Simulation summary

Formula	Symmetry	Functional	Remark	Result
tetragonal AcNiGe₂	I4₁/amd, tetragonal	DFT-r2SCAN	-	volume 20.7 Å³ per atom
CuHg	Pm-3m	DFT-r2SCAN	-	density 13.58 g/cm³; energy above competing phases 187 meV/atom; cohesive energy 1.99 eV/atom; states at Fermi level 0.25 per eV per atom
cubic Zr₃SnB	Pm3̄m, cubic	r2SCAN+rVV10	-	volume 19.8 Å³ per atom
BP, doped with 10^18.2 cm⁻³ Be, grown at 1100 °C with anion share 0.4	-	VASP (PBEsol)	in holes, at the solubility limit	log10 of the doping limit per cm³ 19.68